Simulation summary

Within DFT-PBEsol, the (100) surface plane of SmCoSb2 (P4/nmm, #129) (4.3 Å film) is found to have a mean distance to the nearest neighbour of 2.621 Å, a distance between the film's outermost nuclei of 3.137 Å and a shortest distance between two atoms of 2.469 Å.
Within DFT (r2SCAN), the (110) surface of Ir5Co4 (I4/mmm) (11.0 Å film) (remark: not the ground state) is found to have a mean distance to the nearest neighbour of 2.560 Å, a distance between the film's outermost nuclei of 9.264 Å and a shortest distance between two atoms of 2.455 Å.